Simulation summary

Q: What does r2SCAN+rVV10 give for La4IrTeSe2 (space group P2/m)?
A: The 5s-projected electron count per Te site in the occupied bands is 1.5, the DOS-weighted average of E − EF over occupied Te 5s states is -11.96 eV, the 5p-projected electron count per Te site in the occupied bands is 4.3, the DOS-weighted average of E − EF over occupied Te 5p states is -3.71 eV, the 4p-projected electron count per Se site in the occupied bands is 4.5 and the DOS-weighted average of E − EF over occupied Se 4p states is -3.93 eV.